Calculated properties

| compound | case | functional | remark | result |
|---|---|---|---|---|
| one H2O molecule on free-standing monolayer 1H-MoS2 with two S vacancies, one in each face and as close as they can be | at the bottom of the physisorption potential well | r2SCAN+rVV10 | the molecule can also react with the sheet | vertical distance from the center of mass (COM) to the sheet's midplane 3.51 Å; lateral distance of the center of mass from the defect center 0.06 Å; angle between the line from the molecule's O to the mean of its H and the normal that points away from the sheet 40 degrees; Bader charge q of the molecule -0.01 e; nearest H–S distance (H in the molecule, S in the sheet) 2.93 Å; nearest O–Mo distance (O in the molecule, Mo in the sheet) 3.79 Å |
| one Cl2 molecule on free-standing monolayer h-BN with a triangular nine-atom hole (six B and three N) whose 9 rim atoms each carry one H | at the bottom of the physisorption potential well | r2SCAN+rVV10 | - | vertical distance from the center of mass (COM) to the sheet's midplane 2.67 Å; lateral distance of the center of mass from the defect center 0.70 Å; acute angle between the molecule's axis and the sheet's normal 43 degrees; Bader charge q of the molecule -0.13 e; nearest Cl–N distance (Cl in the molecule, N in the sheet) 2.60 Å; nearest Cl–H distance (Cl in the molecule, H in the sheet) 2.49 Å |
| one HCl molecule on free-standing graphene with a ten-atom hole (two fused rings) whose 8 rim atoms each carry one H | in its physisorption well | r2SCAN+rVV10 | - | vertical distance from the center of mass (COM) to the sheet's midplane 2.01 Å; lateral distance of the center of mass from the defect center 0.63 Å; angle between the line from the molecule's Cl to its H and the normal that points away from the sheet 111 degrees; Bader charge q of the molecule -0.01 e; nearest H–C distance (H in the molecule, C in the sheet) 2.39 Å; shortest distance from the molecule's H to the sheet's H 2.23 Å |
| one O2 molecule on free-standing monolayer 1H-WS2 with two S vacancies, one in each face and as close as they can be | dissociated and chemisorbed | r2SCAN+rVV10 | one such state, which may not be the lowest | vertical distance from the center of mass (COM) to the sheet's midplane 0.00 Å; lateral distance of the center of mass from the defect center 0.00 Å; Bader charge of the molecule's atoms together -2.16 e; nearest O–W distance (O in the molecule, W in the sheet) 2.07 Å; O-O distance between the molecule's formerly bonded atoms 2.351 Å; maximum atomic displacement in the sheet 0.07 Å |
| one HCl molecule on free-standing pristine hexagonal bilayer SiO2 | at the transition state for passing through | r2SCAN+rVV10 | - | vertical distance from the center of mass (COM) to the sheet's midplane 2.07 Å; angle between the line from the molecule's Cl to its H and the normal that points away from the sheet 52 degrees; Bader charge q of the molecule -0.01 e; nearest Cl–Si distance (Cl in the molecule, Si in the sheet) 3.05 Å; nearest H–O distance (H in the molecule, O in the sheet) 1.91 Å; nearest Cl–O distance (Cl in the molecule, O in the sheet) 2.67 Å |